Crystal	System	Theory	Remark	Result
gas-phase dissociative ionization e⁻ + RuCpH(CO) → RuCpH⁺ + CO + 2 e⁻	-	CCSD(T)//ωB97X-D3(BJ)	not checked against measurements; some of this molecule's thresholds have a large triples correction	thermochemical threshold energy at 0 K 9.31 eV
amorphous In-Zn-O with In:Zn = 1:3	O atom (bonded to 2 In and 2 Zn; 3.24 Å from the defect) at an O vacancy holding one H (charge +1; as H on metal; the missing O was bonded to 3 In and 1 Zn; nearest metals In at 2.0 Å, In at 2.3 Å, Zn at 2.6 Å, In at 2.7 Å and In at 3.6 Å)	r2SCAN	not checked against measurements; a learned potential made the glass; without the cell's charged background, about 0.2 eV higher per unit of positive charge; with the core hole its sign may differ	initial-state O 1s binding-energy shift (relative to its element's mean in the defect-free film) -0.14 eV; initial-state O 1s binding-energy shift (relative to the same atom without the defect) 0.01 eV
NH2/RuO2(110), clean surface	molecular adsorption, coverage 0.85 nm⁻²	rev-vdW-DF2	-	shortest bond from adsorbate N to surface Ru 1.90 Å
vacant N site near the boundary between Al2SiO5 and GaN(0001)	6.1-Å depth in GaN relative to interface 2, (000-1) (N-polar) GaN face adjoining Al2SiO5, bonded to 4 Ga atoms	HSE06	one site in one model; not converged with the cell's size; an unsure charge correction; this method missed its lab check; includes rebonding	mass-weighted displacement ΔQ between the charge states (+3/+1) 12.4 amu^½ Å